Crystal, Space group, Method, Result
WMo2Te2Se4, P3m1, r2SCAN+rVV10, minimum Mo–Se interatomic distance 2.54 Å; minimum W–Se interatomic distance 2.55 Å; minimum Mo–Te interatomic distance 2.69 Å
Ti₃Si, P4₂/n, r2SCAN, minimum Ti–Si interatomic distance 2.55 Å
zirconium diselenide, R3̄m, r2SCAN+rVV10, minimum Zr–Se interatomic distance 2.69 Å
La₂MnGaO₆, P2₁/c, r2SCAN+U, minimum Ga–O interatomic distance 1.93 Å; minimum Mn–O interatomic distance 1.93 Å; minimum La–O interatomic distance 2.38 Å
Ba₂GaAlTe₅, Cmc2₁, r2SCAN+rVV10, minimum Ga–Te interatomic distance 2.59 Å; minimum Al–Te interatomic distance 2.61 Å; minimum Ba–Te interatomic distance 3.44 Å
Pb2O3, Pnma, r2SCAN, minimum Pb–O interatomic distance 2.17 Å
La₅Ge₂C₂, Pbam, r2SCAN, closest C–C contact distance 1.38 Å; minimum La–C interatomic distance 2.42 Å; minimum La–Ge interatomic distance 3.13 Å
Ga₂V₄O₉, C2/c, r2SCAN+U, minimum Ga–O interatomic distance 1.92 Å; minimum V–O interatomic distance 1.92 Å
AgIrAsO6, P-31c, r2SCAN, minimum As–O interatomic distance 1.85 Å; minimum Ir–O interatomic distance 1.94 Å; minimum Ag–O interatomic distance 2.33 Å
In6Se7, P21/m, r2SCAN+rVV10, minimum In–Se interatomic distance 2.65 Å
HfTe4, P4/mcc, r2SCAN+rVV10, closest Te–Te contact distance 2.88 Å; minimum Hf–Te interatomic distance 2.98 Å
CdBeTe2, I-42d, r2SCAN+rVV10, minimum Be–Te interatomic distance 2.46 Å; minimum Cd–Te interatomic distance 2.81 Å
MgAs₂, I4₁22, r2SCAN, closest As–As contact distance 2.46 Å; minimum Mg–As interatomic distance 2.67 Å
SnMoO4, I41md, r2SCAN, minimum Mo–O interatomic distance 2.01 Å; minimum Sn–O interatomic distance 2.04 Å
Hg₂ZnTe₃, Cc, r2SCAN+rVV10, minimum Zn–Te interatomic distance 2.63 Å; minimum Hg–Te interatomic distance 2.82 Å
silica, I4̄2d, r2SCAN, minimum Si–O interatomic distance 1.61 Å